At the ωB97X-D3(BJ) level, gaseous TeOCl⁺ (singlet, cation of: chlorooxotellurium) shows a Te-O distance of 1.742 Å, a Te-Cl distance of 2.226 Å and a Cl-Te-O angle of 104 degrees.
At the PBE0-D3(BJ) level, gaseous Te(OEt)2 shows a Te-O distance (centre to ligand) of 1.944 Å, an intrinsic atomic orbital charge on the central Te of 0.83 e and a Bader charge on the central Te of 1.12 e.
At the ωB97X-D3(BJ) level, gaseous TeO2F⁻ (singlet, anion of: fluorodioxotellurium) shows a Te-O distance (center to ligand) of 1.798 Å, a Te-F distance of 1.969 Å, a F-Te-O angle of 100 degrees and a O-Te-O angle of 109 degrees.
According to ωB97X-D3(BJ), gaseous TeO2F2⁻ (doublet, anion of: difluorodioxotellurium) has a Te-O distance (center to ligand) of 1.792 Å, a Te-F distance (center to ligand) of 2.006 Å, a F-Te-F angle of 149 degrees, a F-Te-O angle of 98 degrees and a O-Te-O angle of 115 degrees.